[DFT (PBEsol)] HfTaAl [Ima2]: V/N = 18.2 Å3/atom
[hybrid DFT (HSE06)] CPSb2Zr4 [P-3m1, No. 164]: electronic DOS in a window of about ±0.2 eV centered on the Fermi energy = 0.429 states/eV per atom
[DFT (PBEsol)] ordered GeAs0.25P0.75 [I4mm, No. 107]: lowest q = 0 optical phonon frequency ν_opt (minus sign if imaginary) = 70.74 cm⁻¹
[WC] CrNb10Re [I4/mmm, No. 139]: electronic DOS in a window of about ±0.4 eV centered on the Fermi energy = 1.119 states/eV per atom
[PET-OMat-S (machine-learned potential)] CMoNNb [R3m, No. 160]: stiffness matrix element C44 = 109.5 GPa, νH = 0.311, polycrystalline longitudinal sound velocity = 7.000 km/s, transverse elastic wave velocity in the polycrystal = 3.669 km/s, θD^el = 550.6 K
[DFT (PBEsol)] BaLi2O4Ti [I-42m, No. 121]: θD^el = 395.9 K
[hybrid DFT (HSE06)] ordered Ti0.5Hf0.5O2 [I4_1/a, No. 88]: lowest q = 0 optical phonon frequency ν_opt (minus sign if imaginary) = 130.2 cm⁻¹
[DFT (PBEsol)] Mg2La3Ag [P4/mmm]: bulk modulus B0 = 42 GPa
[DFT (PBEsol)] F6MnTi [Fm-3m, No. 225], +2% uniaxial strain parallel to [111] (remark: without LO-TO splitting): highest phonon wavenumber at q = 0 (without LO–TO splitting) = 614 cm⁻¹
[DFT (PBEsol)] MnAgF6 [R-3] (remark: doubtful): ρ = 4.487 g/cm3, lattice parameter a = 5.041 Å
[DFT (r2SCAN)] ordered Sn0.6Ge0.2Si0.2 [R3m, No. 160], shear strain of +5.4% between the [1-100] and [0001] directions: E(ε) − E(0) = 7.771 meV atom⁻¹, shear stress component = 1.527 GPa
[WC] Mg4AsSe2Cl [I4/mmm] (remark: doubtful: it includes the strain energy of another functional's geometry): heat of formation = -1.15 eV/atom
[DFT (r2SCAN)] SeSiTh [I4/mmm, No. 139], shear strain of +4.5% between the [110] and [001] directions (remark: without LO-TO splitting): highest phonon wavenumber at q = 0 (without LO–TO splitting) = 315 cm⁻¹
[mBEEF] BeCdGeTe4 [I-4, No. 82]: heat of formation = -0.30 eV/atom
[SevenNet-l3i5 (machine-learned potential)] Fe2Ni3Pd [P4/mmm, No. 123]: bulk modulus B0 = 200 GPa
[r2SCAN-L] Nb2PdSi2 [Immm, No. 71], +0.75% uniaxial strain parallel to [100]: electronic DOS in a window of about ±0.2 eV centered on the Fermi energy = 0.336 states/eV per atom, E(ε) − E(0) = 0.525 meV atom⁻¹, uniaxial stress σ (positive in tension) = 1.593 GPa